Calculated properties

[r2SCAN+rVV10] amorphous Al2O3 with 7.2 OH per nm², surface Al atom (bonded to 4 O, and to N of the adsorbate; 1.7 Å below the adsorbate-free surface's top heavy atom) beside intact adsorbed ZrCp(NMe2)3, coverage 0.45 per nm² (remark: one small patch, and a learned potential made the glass; the surface is metastable, as it has a lower form; at best metastable, as a reacted form is lower; a bond of the surface opens): smallest bond length d(Al–O) = 1.83 Å, longest Al–O bond = 1.99 Å, r(Al_surf–N_ads) = 1.98 Å